Simulation summary

We ran rev-vdW-DF2 on NbSbSi (P4/nmm) and found that its density is 7.33 g/cm³, its energy above competing phases is -20 meV/atom and its states at Fermi level is 0.18 per eV per atom.
We ran PET-MAD, in a cluster expansion on structures that the potential relaxed and DFT didn't on Cu2ScSi2 (I4/mmm) (pair: Cu Si) and found that its disordering temperature by a learned potential's cluster expansion is 3452 K, its share of antisites at 1000 K by a learned potential's cluster expansion is 0.0 % and its ordering energy by a learned potential's cluster expansion is 226 meV per atom.
When Ba2PaS6 (I-4m2) is calculated with r2SCAN meta-GGA, the volume is 26.1 Å³/atom.
We ran r2SCAN meta-GGA on TlFeSe2 (I-4m2) and found that its magnetic moment is 0.00 μB/atom.
We ran r2SCAN meta-GGA on wurtzite CoO and found that its computed least direct gap is 0.52 eV.
When Au2HgSr (Fm-3m) is calculated with PET-OMat, harmonic (on a structure that the potential relaxed and DFT didn't), the lowest optical phonon at Γ (negative if imaginary) by a learned potential is 47 cm⁻¹, the highest phonon at Γ without the LO shift by a learned potential is 120 cm⁻¹, the lowest phonon among the waves that double the cell (negative if imaginary) by a learned potential is -26 cm⁻¹, the most imaginary phonon (negative, or 0 if there is none) by a learned potential is -26 cm⁻¹ and the top of the phonon spectrum by a learned potential is 122 cm⁻¹.
We ran r2SCAN+rVV10 on Br12Ca7Hg5O6 (P21/m) and found that its volume is 24.7 Å³/atom.
When Sc5Si3 (P63/mcm) is calculated with r2SCAN meta-GGA, the volume is 19.6 Å³/atom.